Calculated properties

* an O vacancy with added 2 H near the interface of nitrided SiO2 on the polar faces of 4H-SiC, 0.9 Å into the amorphous SiO2 from interface 1, the Si face, (0001), of 4H-SiC against nitrided SiO2: r2SCAN (remark: one site in one model; one charge is only metastable; the same calculation in HSE06 missed its lab check) ε(+1/0) − E_VBM, 4H-SiC -0.64 eV